LAK on r2SCAN geometries predicts that a Zn atom (neighbours O at 1.93, 1.94 and 1.98 Å; H at 1.71 Å; nearest metal Zn at 2.87 Å; 1.71 Å from the defect) at an O vacancy holding one H (charge 0; as H on metal; the missing O was bonded to 2 Ga and 1 Zn; nearest metals Zn at 1.6 Å, Ga at 1.9 Å, Ga at 2.7 Å, Zn at 2.8 Å and Zn at 3.6 Å) in amorphous InGaZnO4 of low density (5.24 g/cm³) (remark: not checked against measurements; a learned potential made the glass; the isotropic part lacks core polarization; this form is never the stable one in HSE06) has a ⁶⁷Zn Fermi contact coupling constant of 24.1 MHz, a ⁶⁷Zn HFC tensor principal value of least magnitude of 21.6 MHz, a ⁶⁷Zn hyperfine principal value (intermediate in magnitude) of 22.4 MHz and a principal ⁶⁷Zn hyperfine coupling constant of largest magnitude of 28.4 MHz.
r²SCAN gives O on Se's site in MgZn3Se4 (space group P-43m) (an ordered alloy) a QTAIM charge of the O atom with the defect in the 0 charge state of -1.39 e.
PBEsol on r2SCAN geometries gives an added Ag atom in a-Zr41Si11N48 (relaxed from the largest voids, mean over sites) (remark: not checked against measurements; a learned potential made the glass) a formation energy in the Ag-rich limit (bulk Ag reference) of 0.87 eV.
r2SCAN-D4//ωB97X-D3(BJ) predicts that the gas-phase ion-pair formation e⁻ + LaCl3(NMe3) → LaCl3⁻ + NMe3⁺ + e⁻ (remark: not checked against measurements) has a thermochemical threshold at 0 K of 7.41 eV.